Calculations on half-Heusler TaIrSn with AM05 yield a hole conductivity effective mass (directional harmonic mean) of 0.704 m_0.
Calculations on InPO4 (space group I41/amd) with TASK yield a hole conductivity effective mass (directional harmonic mean) of 6.709 m_0.
With r²SCAN, we obtain for Sc3CuO6 (space group P-1) (remark: doubtful) a hole conductivity effective mass (directional harmonic mean) of 1.285 m_0.
Calculations on Ga5P3As2 (space group R3m) with PBEsol yield a hole conductivity effective mass (directional harmonic mean) of 0.155 m_0, an arithmetic mean of the Voigt and Reuss shear moduli of 48.89 GPa, an E_VRH of 121.4 GPa, a C11 of 151.7 GPa and a C12 of 45.99 GPa.
With vdW-DF2, we obtain for CsTlIn2Cl4 (space group P2/m) (remark: doubtful) a hole conductivity effective mass (directional harmonic mean) of 1.454 m_0.
With HLE16, we obtain for LiMg2NTe (space group P4/mmm) a hole conductivity effective mass (directional harmonic mean) of 0.524 m_0.
With r²SCAN, we obtain for Cd2YAsO6 (space group R3) a hole conductivity effective mass (directional harmonic mean) of 2.797 m_0.
Calculations on PbGeO4 (space group Pnc2) with PBEsol (remark: doubtful: the gap is so narrow that the bands may be inverted) yield a hole conductivity effective mass (directional harmonic mean) of 2.381 m_0.
Calculations on CdSnGeO5 (space group C2/c) with LDA (remark: doubtful) yield a hole conductivity effective mass (directional harmonic mean) of 4.472 m_0.
With r²SCAN, we obtain for Pb4Se3S (space group Cm) (remark: doubtful) a hole conductivity effective mass (directional harmonic mean) of 1.569 m_0.
With HSE06, we obtain for Al5P2AsSb2 (space group I-4m2) (remark: doubtful) a hole conductivity effective mass (directional harmonic mean) of 0.291 m_0.
Calculations on W2MoS5Te (space group P3m1) with PBEsol+SOC (remark: doubtful: the gap is so narrow that the bands may be inverted) yield a hole conductivity effective mass (directional harmonic mean) of 0.972 m_0.